When TiB2 (C32, P6/mmm) at ambient pressure is measured, a = 3.04, c = 3.23 Å. When TiB2 (P6/mmm) at ambient pressure is measured, the density is 4.45 g/cm³ (ceramic). We ran PBEsol on AlB2-type TiB2 in P6/mmm (at 3 GPa) and found that its lattice constant a is 3.008 Å, its lattice constant c is 3.170 Å, its density is 4.646 g/cm³, its mean distance to the nearest neighbour is 1.941 Å, its shortest distance from Ti to its first shell of neighbours is 2.351 Å and its longest distance from Ti to its first shell of neighbours is 2.351 Å. Experiment gives unstrained Mg3Sb2 (α, La2O3 type, P-3m1) a = 4.582, c = 7.243 Å. Experiment gives unstrained Mg3Sb2 (α, P-3m1) a density of 4.088 g/cm³. When anti-La2O3-type Mg3Sb2 (ε_[11-20] = -1%, uniaxial) is calculated with r2SCAN, the lattice constant a is 4.575 Å, the lattice constant c is 7.251 Å, the density is 4.029 g/cm³, the mean distance to the nearest neighbour is 2.870 Å, the shortest distance from Sb to its first shell of neighbours is 2.815 Å and the longest distance from Sb to its first shell of neighbours is 3.149 Å.